compound  symmetry  system  method  remark  result  measured
Ca4PtBiO  I4mm  -  HSE06  -  density of states within about 0.4 eV of the Fermi level 0.274 states/eV per atom  -
aluminum diboride  P6/mmm  Ti incorporated on the Al sublattice, 1 in every 24 substituted  r2SCAN  -  lattice constant a 2.989 Å; lattice constant c 3.280 Å; mean distance from the doped site to its 12 nearest neighbours 2.409 Å; change in volume per atom 0.069 %  -
SrAgAuSiTe₃Se  P1  -  PET-OMat-S (machine-learned potential)  -  bulk modulus 19 GPa  -
titanium copper antimonide (TiCuSb)  I4/mmm  -  PET-OMAD-S (machine-learned potential)  -  bulk modulus 115 GPa  -
hafnium nickel phosphide (HfNiP)  Pnma  vanadium incorporated on the Hf sublattice, 1 in every 8 substituted  N12  -  density of states within about 0.4 eV of the Fermi level 0.538 states/eV per atom  -
MgHf₂Zr intermetallic  P4mm  (110) surface plane, d_slab = 6.6 Å  SCAN+rVV10  doubtful: it includes the strain energy of another functional's geometry  surface energy 1.80 J/m²  -
vanadium tungsten molybdenum silicide (VWMo₂Si₈)  Cmm2  (010) surface plane, d_slab = 7.8 Å  PBEsol+DMFT  -  largest lasting moment of a d shell in the paramagnet 0.413 μB; largest instantaneous moment of a d shell 1.844 μB; mass enhancement of the quasiparticles 1.180  -
zinc telluride  Pmmn  (010) surface plane, d_slab = 13.2 Å  BEEF-vdW  -  calculated smallest direct gap 1.510 eV  bulk ZnTe (cubic, F-43m): band gap = 2.26 eV (300 K)
chromium diarsenide  Pnn2  neutral missing Cr atom, 36 atoms per supercell  r2SCAN  doubtful: the moment doesn't fit the electron count, so bands are partly filled on this k-mesh  net spin moment of the cell 2.199 μB; largest spin moment on one atom 2.808 μB  -
Ge₃Sb₂Se₃Te₃  P1  neutral interstitial O, 33-atom host supercell, chemical potentials taken from the elemental phases  MACE-MPA-0 (machine-learned potential)  doubtful: it includes the strain energy of another functional's geometry  defect formation energy -1.44 eV  -
LuSeO₃F  P2₁/m  (010) surface plane, d_slab = 6.9 Å  PBEsol  -  ionization potential 6.77 eV  -
Ge₅Si  C2/m  (100) surface plane, hydrogen-terminated film, 11.9 Å thick  LDA  -  ionization potential 4.42 eV  -
indium gallium aluminum nitride (InGa₃Al₂N₆)  P2  neutral missing Ga atom (site 2 of 2), 24 atoms per supercell  r2SCAN  -  largest spin moment on one atom 0.531 μB  -
Ir₅Pd intermetallic  P3̄m1  -  PBEsol  -  density of states within about 0.4 eV of the Fermi level 1.038 states/eV per atom  -
Yb₂OS₂  P2₁/c  (010) surface plane, d_slab = 6.7 Å  GAM  4f levels left out  electron affinity 3.60 eV  -
C14 Be₂W  -  neutral antisite Be on the W sublattice, 36 atoms per supercell  HSE06  -  density of states within about 0.4 eV of the Fermi level 0.196 states/eV per atom  -
ZrI₂Cl  Ama2  Ta incorporated on the Zr sublattice, 1 in every 8 substituted  r2SCAN+D3(BJ)  doubtful  density of states within about 0.4 eV of the Fermi level 0.463 states/eV per atom  -
Y2IrPt3Al4  P-4m2  -  HSE06  -  density of states within about 0.4 eV of the Fermi level 0.447 states/eV per atom  -
Ni7GaAs2  I4/mmm  -  HSE06  -  calculated band gap 0.00 eV  -
chalcopyrite copper indium sulfide  -  Ta incorporated on the Cu sublattice, 1 in every 8 substituted  PBEsol  doubtful: the moment doesn't fit the electron count, so bands are partly filled on this k-mesh  net spin moment of the cell 0.808 μB; largest spin moment on one atom 0.286 μB  -
Ru₂Al₃ intermetallic  I4/mmm  As incorporated on the Al sublattice (next to 6 Al and 8 Ru), 6.67% As-doped  HISS  -  density of states within about 0.4 eV of the Fermi level 0.157 states/eV per atom  -
ordered Hg₀.₅Zn₀.₅Te  I4̄2d  (110) surface plane, d_slab = 8.9 Å  HSE12s  -  electron affinity 3.67 eV  -
Mg₃Ru intermetallic  I4/mmm  (100) surface plane, d_slab = 8.2 Å  PBEsol  -  surface energy 1.11 J/m²  -
SrAu₈Ag₃ intermetallic  Cm  -  r2SCAN  -  density of states within about 0.4 eV of the Fermi level 0.263 states/eV per atom  -